Simulation summary

potassium hexafluorobismuthate in P42/mcm | r²SCAN, of the electrons alone, at long wavelengths | refractive index: 1.434 | birefringence: 0.006
CsGe2Rh2 in I4/mmm | r²SCAN+rVV10 | net magnetic moment μ: 0.00 Bohr magnetons per atom
CuNaPb4Te5 in I-4 | DFT-r2SCAN | enthalpy of formation: -0.51 eV per atom
Mo3S3Tl in P63/m | r²SCAN+rVV10 | enthalpy of formation: -0.67 eV per atom